Compound  Symmetry  Case  Functional  Remark  Result
Ni$_3$O$_4$  #65  -  r2SCAN+rVV10  not the ground state; doubtful  density of states within about 0.4 eV of the Fermi energy 0.822 states/eV per atom
Ga2AlAsSe3  Cm  -  HSE06  -  volume 24.8 Å^3/atom
LaSeO$_3$F  #11  -  PBEsol  -  computed band-gap energy 4.10 eV
BaPt4O8  R-3m  -  PBEsol  -  lowest optical phonon frequency at Γ (imaginary shown as negative) -103.8 cm⁻¹
ordered AlSb$_{0.75}$As$_{0.25}$  #166  under an applied pressure of 3 GPa  r2SCAN  without LO-TO splitting  highest phonon wavenumber at q = 0 (without LO–TO splitting) 299 cm⁻¹
ZnSrBa$_2$  #99  -  PBEsol  -  (ρλ)_avg over directions 17.75 10⁻¹⁶ Ω m²; ab-plane ρ × λ 16.25 10⁻¹⁶ Ω m²; ρλ along the c-axis 21.78 10⁻¹⁶ Ω m²; ν (Hill average) 0.205; aggregate compressional wave velocity V$_P$ 2.565 km s⁻¹; polycrystalline shear wave velocity 1.563 km s⁻¹
Ca$_2$BaCs$_2$Se$_4$  #12  -  AM05  doubtful: it includes the strain energy of another functional's geometry  E$_f$ -1.60 eV/atom
Ga$_3$PdIr$_2$  #123  -  r2SCAN  -  density of states within about 0.2 eV of the Fermi energy 0.221 states/eV per atom
RuSc$_5$  #12  -  PBEsol  -  density of states within about 0.2 eV of the Fermi energy 1.243 states/eV per atom; G$_{Hill}$ 36.27 GPa; isotropic Young's modulus in the Voigt–Reuss–Hill (VRH) scheme 92.35 GPa; ν (Hill average) 0.273; aggregate compressional wave velocity V$_P$ 5.230 km s⁻¹; polycrystalline shear wave velocity 2.922 km s⁻¹
ZnCdMgO$_3$  #186  -  LDA  -  computed band-gap energy 0.56 eV
bismuth oxyselenide  #139  (110) in-plane biaxial strain of +1.5%  PBEsol  -  strain along the (110) plane normal -0.841 %
K2TiTaO6  Fm-3m  -  HSE06  -  E$_f$ -2.44 eV/atom